Na12BiNb3O16 (R3m)
functional: r2SCAN
ρ: 4.30 g/cm³
energy relative to competing phases: 6 meV/atom
cohesive energy per atom: 4.70 eV/atom

Ac2Th (I4/mmm)
functional: r2SCAN+rVV10
ρ: 9.63 g/cm³
energy relative to competing phases: 98 meV/atom
cohesive energy per atom: 4.59 eV/atom
electronic density of states at the Fermi level N(EF): 1.11 per eV per atom

Pt4Si (Cmmm)
functional: LDA
ρ: 17.96 g/cm³
energy relative to competing phases: 20 meV/atom
electronic density of states at the Fermi level N(EF): 0.47 per eV per atom

HoGaO3 (Ia-3)
functional: r2SCAN
ρ: 7.78 g/cm³
energy relative to competing phases: 27 meV/atom

poitevinite (CuSO4·H2O)
functional: r2SCAN
ρ: 3.33 g/cm³
energy relative to competing phases: -15 meV/atom
cohesive energy per atom: 4.05 eV/atom

Hf2ZrC2N (P63/mmc)
functional: r2SCAN
ρ: 10.88 g/cm³
energy relative to competing phases: 52 meV/atom
cohesive energy per atom: 7.76 eV/atom
electronic density of states at the Fermi level N(EF): 0.14 per eV per atom

MgTaN2 (P63/mmc)
functional: r2SCAN
ρ: 9.39 g/cm³
energy relative to competing phases: 68 meV/atom
cohesive energy per atom: 6.09 eV/atom
electronic density of states at the Fermi level N(EF): 0.22 per eV per atom

Ti2FeCd2 (I4/mmm)
functional: r2SCAN
ρ: 7.28 g/cm³
energy relative to competing phases: 36 meV/atom
cohesive energy per atom: 3.32 eV/atom
electronic density of states at the Fermi level N(EF): 0.79 per eV per atom

Gd2O2(SO4) (C2/c)
functional: r2SCAN
ρ: 6.69 g/cm³
energy relative to competing phases: -84 meV/atom
cohesive energy per atom: 6.00 eV/atom

FePt3Sb3As3Te2 (P21)
functional: r2SCAN+rVV10
ρ: 10.15 g/cm³
energy relative to competing phases: 52 meV/atom
cohesive energy per atom: 4.19 eV/atom

Eu3PtCl3 (I4_132)
functional: r2SCAN+rVV10
ρ: 6.21 g/cm³
energy relative to competing phases: 96 meV/atom
cohesive energy per atom: 4.53 eV/atom
electronic density of states at the Fermi level N(EF): 0.43 per eV per atom

NbNiTe2 (Pmna)
functional: r2SCAN+rVV10
ρ: 7.42 g/cm³
energy relative to competing phases: -35 meV/atom
cohesive energy per atom: 4.67 eV/atom
electronic density of states at the Fermi level N(EF): 0.49 per eV per atom

CaTi2O4 (Cmcm)
functional: r2SCAN
ρ: 4.43 g/cm³
energy relative to competing phases: 30 meV/atom
cohesive energy per atom: 6.48 eV/atom
electronic density of states at the Fermi level N(EF): 0.25 per eV per atom

CrB-type YSi (Cmcm)
functional: r2SCAN
ρ: 4.47 g/cm³
energy relative to competing phases: -77 meV/atom
cohesive energy per atom: 5.29 eV/atom
electronic density of states at the Fermi level N(EF): 0.48 per eV per atom
measured: density = 4.53 g/cm³ (X-ray)

Pb2AcIClF5 (C2)
functional: r2SCAN+rVV10
ρ: 7.74 g/cm³
energy relative to competing phases: 45 meV/atom
cohesive energy per atom: 4.66 eV/atom

HgZnO2 (R-3m)
functional: r2SCAN
ρ: 9.20 g/cm³
energy relative to competing phases: 58 meV/atom
cohesive energy per atom: 2.87 eV/atom